DFT results

compound & symmetry & system & theory & electron work function [eV] \\
\hline
(10-10)-oriented In$_{3}$Ir$_{2}$RhZr$_{3}$ surface & P-62m & - & DFT (r2SCAN) & 4.09 \\
(110)-oriented Tc$_{2}$WH surface & Immm & - & r²SCAN+rVV10 & 5.03 \\
CoGe2 & Fm-3m & (331) surface, no spin & DFT (r2SCAN) & 4.74 \\
(21-30)-oriented TaCrN$_{2}$ surface & P6$_{3}$/mmc & - & DFT (PBEsol) & 4.30 \\
(112)-oriented Hf$_{2}$Si$_{3}$ surface & I-4m2 & - & r²SCAN+rVV10 & 4.32 \\
HoScHg & Pnma & (201) surface & DFT (r2SCAN) & 3.30 \\
HoV6Sn6 & P6/mmm & (10-11) surface & DFT (r2SCAN) & 4.41 \\
(11-22)-oriented ZnBe$_{3}$V$_{2}$ surface & P6$_{3}$/mmc & - & DFT (PBEsol) & 4.44 \\
(11-20)-oriented AlCdGe$_{3}$Si$_{3}$AsS surface & R3m & - & DFT (r2SCAN) & 4.79 \\
Y2MoRu3 & R-3m & (10-11) surface & DFT (r2SCAN) & 2.76 \\
(001)-oriented Hf$_{3}$CaS$_{6}$ surface & C2/m & - & r²SCAN+rVV10 & 1.97 \\
(221)-oriented MnMo$_{2}$B$_{2}$ surface & P4/mbm & - & DFT (r2SCAN) & 4.45 \\
(210)-oriented Cu$_{4}$Si surface & P2$_{1}$3 & - & DFT (r2SCAN) & 4.75 \\
(100)-oriented In$_{3}$Li$_{2}$Ge$_{3}$ surface & I-4m2 & - & DFT (PBEsol) & 4.34 \\
W2Mo2C3 & P63/mmc & (10-11) surface & DFT (PBEsol) & 4.93 \\
Na3Mn6Ga2As6Te2 & P-3m1 & (10-10) surface & DFT (r2SCAN) & 3.63 \\